{"formula": "PbSiCl₆", "sg": "P312, No. 149", "xc": "PBE+D3(BJ)", "calculated band gap [eV]": 3.37}